Computed values

compound  symmetry  theory  electric field gradient V<sub>zz</sub> at Au [×10²¹ V/m²]  quadrupole asymmetry parameter for gold
Ba2Pd3AuSb4  P-4m2  r2SCAN+rVV10  -2.49  0.00